Calculated properties

Task: estimate the GGA-PBEsol result for a (110)-oriented surface of triclinic Gd3CuO6 [P-1] (d_slab = 8.8 Å).
Answer: net moment 2.10 μB per atom

Q: What does HSE give for tetragonal ordered ZnSe0.25S0.25Te0.5 [I-4]?
A: The hole mass (harmonic mean over directions) is 0.343 m_e and the energy of mixing from Zn2SeTe and Zn2STe in the I-42d structure is 1.218 meV/atom.

Q: What does r²SCAN+D3(BJ)-ATM give for In_{Sr} in double perovskite Sr2AlTaO6 (site fraction 1/8)?
A: The net spin moment of the cell is 1 μB and the largest spin moment on one atom is 0.474 μB.

Task: estimate the r²SCAN result for Si substituting for Co in L10 CoPt [P4/mmm] (1 in 16) (remark: doubtful).
Answer: net spin moment of the cell 36.97 μB

Q: What does r²SCAN give for neutral v_{Se} (site 3 of 3) in monoclinic Sc6BSe5 [C2/m] (36-atom host supercell)?
A: The density of states within about 0.4 eV of the Fermi level is 0.454 states/eV per atom.

Task: estimate the DFT-LDA result for monoclinic ordered Sn0.25Si0.25Ge0.5Se2 [C2] (remark: doubtful: it includes the strain energy of another functional's geometry).
Answer: energy of formation -0.23 eV per atom

Q: What does HSE give for As substituting for N (next to 4 Hf) in LaCuHf2N4 [Cmcm] (1 in 16)?
A: The calculated widest gap near the Fermi level is 0.909 eV and the calculated gap between filled and empty levels is 0.909 eV.

Task: estimate the GGA-PBEsol result for neutral v_{Nb} (site 3 of 3) in rhombohedral Nb3Mo4 [R3m] (28-atom host supercell).
Answer: density of states within about 0.4 eV of the Fermi level 0.715 states/eV per atom

Q: What does PBEsol+DMFT give for monoclinic FeCo4Ge [C2/m]?
A: The largest lasting moment of a d shell in the paramagnet is 1.512 μB, the largest instantaneous moment of a d shell is 2.212 μB and the mass enhancement of the quasiparticles is 2.284.

Q: What does r²SCAN give for a (001)-oriented surface of orthorhombic TiAu2Zn2 [Cmcm] (d_slab = 8.6 Å)?
A: The mean distance to the nearest neighbour is 2.655 Å, the distance between the film's outermost nuclei is 7.702 Å and the shortest distance between two atoms is 2.588 Å.

Q: What does PBEsol+DMFT give for neutral v_{Pt} (site 1 of 5) in orthorhombic CoPt5 [Amm2] (36-atom host supercell)?
A: The largest lasting moment of a d shell in the paramagnet is 1.866 μB and the largest instantaneous moment of a d shell is 2.019 μB.

Q: What does MACE-MPA-0 (machine-learned potential) give for Cd_{In} in orthorhombic Mg5Zn2In [Fmmm] (site fraction 1/4) (remark: doubtful)?
A: The substitution energy is 0.03 eV.

Q: What does DFT-LDA give for the (100) surface of Ru3Ir [Pmmn] (6.4 Å film)?
A: The work function is 5.54 eV.

Task: estimate the GGA-PBEsol result for neutral Cu_{i} in orthorhombic Ca4Cu3Zn [Pmm2] (32-atom host supercell).
Answer: density of states within about 0.4 eV of the Fermi level 0.587 states/eV per atom

Task: estimate the OFR2 result for Ta4AuSiC2 [P-6m2].
Answer: density of states within about 0.4 eV of the Fermi level 0.419 states/eV per atom

Task: estimate the r²SCAN result for orthorhombic AuCu4Mg3Zn [Fmm2].
Answer: calculated band gap 0.00 eV